DFT results

At the r2SCAN+rVV10 level, LuOCl [R-3m] shows a ρ_calc of 6.92 g/cm3. At the DFT-PBE level, triclinic tungsten thiotetrachloride [P-1] shows a ρ_calc of 2.60 g/cm3, an energy above the convex hull of competing phases of 1 meV per atom and a cohesive energy (E_coh) of 3.72 eV atom⁻¹. At the r2SCAN+rVV10 level, orthorhombic thallium bismuth tin sulfide TlBiSn2S6 [Pmn21] shows a ρ_calc of 6.01 g/cm3, an energy above the convex hull of competing phases of 13 meV per atom and a cohesive energy (E_coh) of 3.53 eV atom⁻¹. According to r2SCAN+U, monoclinic NaGeVSiO6 [C2] has a ρ_calc of 4.03 g/cm3.